First-principles data

wurtzite Al0.67Sc0.33N co-doped with 2.08% C and 2.08% O on the anion sublattice, unstressed, one Al32Sc16CN46O SQS, uniform polarity inversion across the flat-layer hexagonal state / r2SCAN+rVV10 (remark: not checked against measurements) / ferroelectric switching barrier: 82.9 meV per formula unit / energy difference between the reversed and initial states at fixed dopant positions: 9.8 meV per formula unit / spontaneous polarization Ps (half the switched charge along c): 107.1 μC cm⁻²
amorphous Ni60Al15O25, melt-quenched, begun with parallel moments / DFT-PBEsol (remark: its elements have begun to separate, so it may depend on the cell's size; a learned potential made the glass) / typical distance from each Al atom to its closest Al neighbor: 2.83 Å / typical nearest-neighbour distance from Al to O: 1.77 Å / typical nearest-neighbour distance from Al to Ni: 2.78 Å / typical distance from each O atom to its closest O neighbor: 2.55 Å / typical nearest-neighbour distance from O to Ni: 1.99 Å / typical distance from each Ni atom to its closest Ni neighbor: 2.32 Å
adsorbed Hf(CH3) reacting with adsorbed H to give adsorbed Hf and adsorbed CH4 on Si-terminated HfSi(210) (axes b < c < a) / harmonic transition-state theory on optB88-vdW//rev-vdW-DF2 (remark: the same calculation in rev-vdW-DF2 missed its lab check on barriers; the saddle is only one stage's, and another may be higher; DFT didn't follow the whole path) / log10 of the reverse reaction rate per site in s⁻¹ at unit coverages and 300 °C: 10.2
elementary step AlH(CH3)2* → Al(CH3)2* + H* on RhAl(110) (Al/Rh termination, Rh precoverage 15.8 nm⁻²), A = 1.01 nm² / optB88-vdW//rev-vdW-DF2 (remark: the same calculation in rev-vdW-DF2 missed its lab check on clean surfaces' barriers; a bond is so stretched that an adsorbate may be little more than its pieces; a pose with a barely broken bond is lower; an adsorbed state may be short-lived; it may split as it lands; the top lies below the separated reactants or products) / activation energy from the adsorbed reactant: 0.04 eV
reaction MoH2Cp2* → MoH2(Cp)* + (Cp)* on Si-terminated tetragonal MoSi2(112) precovered with 6.1 Cl per nm², A = 1.65 nm² / r2SCAN+rVV10//rev-vdW-DF2 (remark: the same calculation in rev-vdW-DF2 missed its lab check on clean surfaces' barriers; the surface itself rearranges; the layer rearranges into a higher form than its reference, and a lower one may exist; the search may have missed a lower arrangement of the layer; may include a further rebuilding of the surface; DFT didn't follow the whole path; it binds differently on the clean surface; the clean surface's value is doubtful) / TS energy shift, covered minus clean surface, gas-referenced: 1.95 eV
zincblende BN, Mg–vacancy defect pair (Mg(B)–V(N)), lowest-energy configuration for each charge state / DD-r2SCAN (remark: not checked against measurements) / algebraically smallest eigenvalue of Pij, the elastic dipole tensor, in the +1 charge state with EF at the valence-band edge (positive if the crystal expands): 12.1 eV / second-largest principal value of the elastic dipole tensor Pij at q = +1 with the Fermi level at the valence band edge (positive sign for expansion): 23.2 eV / largest principal value of the elastic dipole tensor in charge state +1 with the Fermi level at the VBM (positive for lattice expansion): 23.2 eV
hydroxylated anatase TiO2(001), with 4.7 terminal OH per nm², N atom (in C6H18N3Zr; bonded to 2 C and Zr, and to Ti of the surface; one of 2 alike) of the adsorbed product of the step O-H* + Zr(NMe2)4 → O-Zr(NMe2)3* + HNMe2, coverage 0.78 per nm² / HSE06 ΔSCF on r2SCAN+rVV10 geometries (remark: its lab check passed, but had no case like this; the real surface's full reconstruction is left out; the product may have lower forms) / N 1s BE (vs. E_vac of the adsorbate-free surface, one-point calibration to experiment): 403.59 eV
indium zinc oxide (amorphous, 1 In per 2 Zn), Zn atom (with a share of the trapped electrons; neighbours O at 2.03, 2.09 and 2.11 Å; nearest metal Zn at 2.42 Å; 4.84 Å from the defect) at an O vacancy holding one H (charge -1; as H on metal; the missing O was bonded to 3 In and 2 Zn; nearest metals In at 1.8 Å, Zn at 2.1 Å, In at 2.3 Å, In at 2.8 Å and Zn at 2.9 Å) / DFT (r2SCAN) (remark: not checked against measurements; a learned potential made the glass; it may ionize in a larger cell; metals trap two of the electrons, and in HSE06 such forms are almost never as stable as charge +1; without the cell's charged background, about 0.2 eV higher per unit of positive charge; with the core hole its sign may differ) / initial-state chemical shift of the Zn 1s binding energy from its mean in the defect-free film: 0.79 eV / initial-state Zn 1s core-level shift (CLS) from the same atom's binding energy in the pristine structure: 0.36 eV
indium gallium oxide (amorphous, 1 In per 5 Ga), O atom (bonded to 2 In and 1 Ga; 3.70 Å from the defect) at interstitial H (charge +1; as a hydroxyl; nearest metals Ga at 2.4 Å, Ga at 2.5 Å, Ga at 2.9 Å, In at 3.0 Å and Ga at 3.1 Å) / DFT (r2SCAN) (remark: not checked against measurements; a learned potential made the glass; includes a lasting rearrangement of the glass; without the cell's charged background, about 0.2 eV higher per unit of positive charge; with the core hole its sign may differ) / initial-state chemical shift of the O 1s binding energy from its mean in the defect-free film: -0.19 eV / initial-state O 1s core-level shift (CLS) from the same atom's binding energy in the pristine structure: -0.15 eV
tetragonal Os2Al3 (I4/mmm, No. 139), free-standing 0.63 nm diameter [110] nanowire, 10-atom Al6Os4 repeat unit / PBEsol on rescaled r2SCAN geometries (remark: this method missed its lab check on elements' work functions) / work function: 4.17 eV
gas-phase reaction Hf(CH3O)3Cp + Si(OH)3(Si(OH)3) → Hf(Si(OH)3)(CH3O)2Cp + Si(OH)3(OCH3), second reactant: a molecular model of an oxygen vacancy, which is an Si-Si bond; surface modeled: silica / r2SCAN-D4//ωB97X-D3(BJ) (remark: not checked against measurements) / ΔH of reaction at 298 K: 24.6 kJ/mol
reconstructed clean C54-TiSi2(001) after adsorption of 11.5 F per nm², cell area 1.57 nm² / r2SCAN+rVV10 (remark: a rebuilt layer, which a real surface needn't reach; from a provisional projection) / average ICOHP of the F-Si bonds for added F coordinated to 1 Si: -9.06 eV / mean ICOBI per F–Si bond, added F with 1 Si neighbours: 0.68
loss of one H atom from adsorbed CH4 to the Al/Ru-terminated RuAl(110) surface, leaving CH3* and H* / harmonic transition-state theory on r2SCAN+rVV10//rev-vdW-DF2 (remark: the same calculation in rev-vdW-DF2 missed its lab check on barriers; the slab's lower magnetic state isn't used) / log10 of the rate constant of the forward reaction in s⁻¹ at 200 °C: 6.6 / log10 of the rate constant of the forward reaction in s⁻¹ at 300 °C: 7.5 / log10 of the rate constant of the forward reaction in s⁻¹ at 400 °C: 8.1 / log10 of the reverse reaction rate per site in s⁻¹ at unit coverages and 300 °C: 5.5 / log10 γ at 300 °C, γ = reaction probability per gas-surface collision: -3.5
monoclinic HfO2 (P21/c), Sn on Hf's site next to Ti on Hf's site, charge +1, spin 1/2, about C1 symmetry, nucleus: O with 3 Hf at 2.03 to 2.15 Å, 2.72 Å from the atom with the most spin / r2SCAN on HSE06 geometries (remark: in a test radical the isotropic part was over 25% off the all-electron value) / a_iso(¹⁷O): -10.0 MHz / ¹⁷O anisotropic HFCC A_aniso (A∥ = A_iso + 2A_aniso): -9.49 MHz
amorphous mixed oxide of indium, gallium and zinc in the atomic proportions 1:3:2, Ga atom (bonded to 4 O; 2.61 Å from the defect) at interstitial H (charge -1; as H on metal; nearest metals Ga at 1.8 Å, In at 2.1 Å, Ga at 2.5 Å, Zn at 2.6 Å and Ga at 2.6 Å) / DFT (r2SCAN) (remark: not checked against measurements; a learned potential made the glass; usually not the lowest form at this charge; without the cell's charged background, about 0.2 eV higher per unit of positive charge; with the core hole its sign may differ) / initial-state chemical shift of the Ga 1s binding energy from its mean in the defect-free film: -0.14 eV / initial-state Ga 1s core-level shift (CLS) from the same atom's binding energy in the pristine structure: -0.23 eV
adsorbed CH2CH2OH on chd-precovered (1.9 nm⁻²) Ru(0001), 1.59 nm² cell, chd: 1,3-cyclohexadiene / optB88-vdW//rev-vdW-DF2 (remark: the same calculation in rev-vdW-DF2 missed its lab check on clean surfaces; the clean surface's cell may differ in width) / ΔE_ads relative to the clean surface (positive = weaker adsorption): 0.16 eV